Calculated properties

crystal, space group, theory, remark, result
La₆Pd₇Se₃, P4/mmm, DFT-r2SCAN, -, volume 23.6 Å³ per atom
(311)-oriented Ag₃NbS₄ surface, P4̄3m, r²SCAN+rVV10, may be polar, surface energy 0.59 J/m²